DFT-PBEsol run on InAl2P2As in P3m1 finished: hole effective mass mh* harmonically averaged over directions = 0.251 m_0, G_Hill = 38.49 GPa, E_Hill = 98.53 GPa, elastic tensor component C11 = 133.1 GPa, elastic tensor component C12 = 49.03 GPa